Calculated properties

zinc-blende GeSi in F-43m, Mg on Ge's site | DD-RSH-CAM | shortest Mg–Si bond length, q = 0: 2.45 angstrom | Mg displacement from the ideal lattice site, charge state 0: 0.14 angstrom